When KScTi2O6 (Imm2) (on the lattice of KScHf2O6) is calculated with HSE06+BSE, the binding energy of the lowest Q = 0 exciton is 0.687 eV, the spectral position of the lowest-energy bright exciton is 3.333 eV and the n at 589 nm including e–h interaction is 2.422.
When VGeW (I4mm) is calculated with DFT (PBEsol), the single-crystal elastic constant C13 is 161.2 GPa, the single-crystal elastic constant C33 is 384.2 GPa, the single-crystal elastic constant C44 is 77.21 GPa, the VRH Poisson's ratio is 0.323, the polycrystalline longitudinal sound velocity is 5.351 km s⁻¹ and the polycrystalline transverse sound velocity is 2.736 km s⁻¹.
When CaIn3Pd4 (Im-3m) is calculated with DFT-LDA, the enthalpy of formation is -0.62 eV per atom.
We ran r2SCAN meta-GGA on CaPd3B (P4mm) and found that its lattice parameter a is 4.027 Å, its unit-cell parameter c is 4.800 Å, its ρ is 7.897 g/cm³ and its average distance from each atom to its closest neighbor is 2.267 Å.
We ran vdW-DF3-opt2 on BaTiNb2O8 (P-3m1) (+3% uniaxial strain along [11-20], other dimensions held) and found that its calculated band gap is 2.92 eV.
When CoNi<sub>5</sub>Mg<sub>2</sub>C<sub>2</sub> (I4/mmm) is calculated with DFT (PBEsol), the net spin moment is 0.11 μ_B/atom.
We ran GFN1-xTB (tight binding) on B<sub>3</sub>GaP<sub>4</sub> (P3m1) (remark: doubtful: so small a gap may close between the k-points) and found that its calculated band gap is 0.04 eV.
When ZrSnSe4 (C2/m) is calculated with optB86b-vdW (remark: doubtful: it includes the strain energy of another functional's geometry), the enthalpy of formation is -0.81 eV per atom.
When ordered OsSi<sub>0.75</sub>Ge<sub>0.25</sub> (R3) is calculated with PET-OMAD-S (machine-learned potential), the min. optical phonon freq. at Γ (imag. as negative) is 106.2 cm^-1.
We ran optPBE-vdW on CsVTe<sub>2</sub> (C2/c) and found that its enthalpy of formation is -0.66 eV per atom.
When MgCu<sub>5</sub> (P6/mmm) is calculated with r2SCAN meta-GGA, the density of states within about 0.2 eV of the Fermi energy is 0.318 states/eV per atom, the polarization-averaged intraband plasma energy is 6.929 eV, the ħω_p,ab is 6.367 eV, the Drude plasma energy ħω_p along the c axis is 7.934 eV, the product of resistivity and electron mean free path, averaged over directions is 9.364 10⁻¹⁶ Ω m² and the resistivity–mean free path product in the basal plane is 10.31 10⁻¹⁶ Ω m².
We ran PET-OMAD-S (machine-learned potential) on SrCd2O3 (P-3m1) and found that its V/N is 14.0 Å3/atom.
When La<sub>2</sub>Pd<sub>2</sub>GeAs (P-6m2) (at 2 GPa) is calculated with r2SCAN meta-GGA (remark: without LO-TO splitting), the highest Γ-point phonon frequency is 216 cm^-1.
When Ge<sub>2</sub>SO<sub>3</sub> (Cm) is calculated with RPA@r2SCAN, the enthalpy of formation is -1.24 eV per atom.
When ordered In<sub>0.25</sub>Al<sub>0.75</sub>P (P3m1) (+2.25% shear deformation between [0001] and [1-100]) is calculated with r2SCAN meta-GGA, the average distance from each atom to its closest neighbor is 2.391 Å, the minimum first-shell distance around In is 2.483 Å and the longest In bond length in the first coordination shell is 2.555 Å.
When WPt<sub>2</sub>Ni (I-4m2) (using the TaPt<sub>2</sub>Ni cell parameters) is calculated with r2SCAN meta-GGA, the net spin moment is 0.00 μ_B/atom.